First-principles data

With r2SCAN+rVV10, we obtain for the etch step (*O)3Ge(OH) + HCl(g) → (*O)3GeCl + H2O(g) (HCl replacing OH; Ge in place of the reacting Si atom) on α-cristobalite SiO₂(101) surface with 4.9 single silanols/nm² (1.63 nm² cell) a zero-point correction to the activation barrier (from the adsorbed state) of 0.05 eV, a zero-point correction to the transition-state energy (relative to the separated reactants) of 0.11 eV, a zero-point correction to the adsorption energy before reaction of 0.06 eV and a zero-point correction to the reaction energy (from the separated reactants to the separated products) of 0.04 eV.
With r2SCAN+rVV10, we obtain for the reaction PH3(g) + H* → PH2* + H2(g) (exchange with a surface group; the two bonds swap partners) at a surface Si atom at a step's edge on hydrogen-covered silicon (001)-2×1 surface containing nonrebonded SB steps (4.73 nm² cell) a zero-point correction to the activation barrier (from the adsorbed state) of -0.06 eV, a zero-point correction to the transition-state energy (relative to the separated reactants) of -0.03 eV, a zero-point correction to the adsorption energy before reaction of 0.03 eV and a zero-point correction to the reaction energy (from the separated reactants to the separated products) of -0.09 eV.
Calculations on the reaction H* + H* → H2(g) (recombinative desorption; both atoms leave one Ge atom) with both atoms from the first of two neighbouring top atoms that aren't dimerised (GeH-H and SnH-H) on H/Ge(001)-(2×1) (2.56 nm² cell) with r2SCAN+rVV10 yield a zero-point correction to the activation barrier of -0.11 eV and a zero-point correction to the reaction energy (to the separated products) of -0.13 eV.
With r2SCAN+rVV10, we obtain for the etch step (*Si)GeF3 + *Si-F → *Si + *Si + GeF4(g) (GeF4 leaving, with a neighbour's F; once the site has reacted with 2 F2) on Si0.5Ge0.5(100)-(2×1), with one F on each dimer atom (at a site where one Ge atom starts bonded to F at 1.70, F at 1.74, F at 1.75, Si at 2.38 Å, 1.22 nm² cell) (remark: one random arrangement of the alloy; other bonds change too; the saddle covers only a later part of the step) a zero-point correction to the activation barrier of -0.05 eV.
Calculations on the ligand transfer O* + NbCl5 → O-NbCl4* + Cl*, which hands Cl to a top Hf atom (originally bonded to 6 O) on bare monoclinic HfO2(-111) (1.31 nm² cell) with r2SCAN+rVV10 yield a zero-point correction to the activation barrier (from the adsorbed state) of 0.00 eV, a zero-point correction to the transition-state energy (relative to the separated reactants) of 0.03 eV, a zero-point correction to the adsorption energy before reaction of 0.03 eV and a zero-point correction to the reaction energy (from the separated reactants to the product) of 0.04 eV.
With r2SCAN+rVV10, we obtain for the ligand transfer F* + AlCl(CH3)2 → Cl* + AlF(CH3)2, which hands Cl to a top Al atom (originally bonded to 2 O and 2 F) on fluorinated α-Al₂O₃(0001), θ(F) = 10.2 nm⁻² (1.37 nm² cell) (remark: the starting site has a lower form) a zero-point correction to the activation barrier (from the adsorbed state) of 0.00 eV, a zero-point correction to the transition-state energy (relative to the separated reactants) of 0.04 eV, a zero-point correction to the adsorption energy before reaction of 0.04 eV and a zero-point correction to the reaction energy (from the separated reactants to the separated products) of -0.01 eV.